| formula | symmetry | system | functional | result |
|---|---|---|---|---|
| CoNi$_{2}$Cu | P4/mmm | neutral cobalt on the copper site (Co$_{Cu}$), 32-atom cell, from the pure elements | r2SCAN | defect formation enthalpy ΔH$_{f}$ -0.05 eV |
| Ir$_{2}$CuO$_{6}$ | P4$_{2}$/mnm | - | AM05 | electronic DOS in a window of about ±0.4 eV centered on the Fermi energy 0.675 states/eV per atom |
| Ag$_{4}$Al$_{3}$ | P1 | neutral silver vacancy (V$_{Ag}$) (site 3 of 4), 28-atom cell | PBEsol | electronic DOS in a window of about ±0.4 eV centered on the Fermi energy 0.307 states/eV per atom |
| SnGe$_{4}$C | I$\bar{4}$m2 | - | r2SCAN | electronic DOS in a window of about ±0.4 eV centered on the Fermi energy 0.182 states/eV per atom |